Q: What does HSEsol give for a (010)-oriented surface of Ag2HgSiS3Te [Cm] (11.9 Å slab)?
A: The conduction band minimum below the vacuum level is 4.45 eV.

Q: What does r²SCAN+rVV10 give for a neutral Al(In) center in CuInAl4O8 [F-43m] (56-atom supercell, referenced to the pure elements)?
A: The E_form is -3.54 eV.